A gain peak (mostly the antisymmetric C-H stretch of CH3 bonded to Hf) in the infrared difference spectrum (after less before, reacting groups only, field normal to the surface, 20 cm-1 line width) of the step O-H* + HfCp2Me2 → O-Hf(C5H5)2Me* + CH4 on α-cristobalite SiO2(101) with 4.9 single silanols per nm² (1.6 nm² cell) was studied in r2SCAN+rVV10 (remark: not checked against measurements; the product may have lower forms), where its IR intensity gain per cell, expressed as a single line of equal peak height equals 11 km/mol.